formula, space group, theory, remark, E_f [eV per atom]
As₄Ga₃In₂Sb, Cm, optB86b-vdW, doubtful: it includes the strain energy of another functional's geometry, -0.2